Cl3OW (Imm2, #44) | r²SCAN+rVV10 | heat of formation -1.48 eV/atom [experimental value: Cl3OW (phase not stated): formation enthalpy = -694.1 kJ/mol, or -1.439 eV/atom (single crystal)]
CuO6Rh2 (Pnnm, #58) | r²SCAN | heat of formation -0.75 eV/atom